Within DFT (r2SCAN), the recoil ejection of O from the surface of α-cristobalite SiO2(101) with 4.9 F per nm² (kick 25° from the outward normal at a random open azimuth to the O atom, which has 2 O-Si bonds to the surface and lies 1.42 Å below the highest atom, 1.63 nm² cell at 0 K) (remark: not checked against measurements) is found to have an energy cost of removing a neutral oxygen atom with all atomic positions fixed of 9.50 eV.

The recoil ejection of Cl from the surface of hydrogen-terminated silicon (111) surface (one H per topmost atom) after replacing 2.6 hydrogen atoms per square nanometer with chlorine (kick along the outward normal to the Cl atom, which has 1 Cl-Si bond to the surface and is outermost, 1.15 nm² cell at 0 K) was studied in r²SCAN+rVV10 on r²SCAN geometries (remark: the same calculation in r2SCAN missed its lab check on differences between elements' cohesive energies), where its energy cost of removing a neutral chlorine atom with all atomic positions fixed equals 4.25 eV.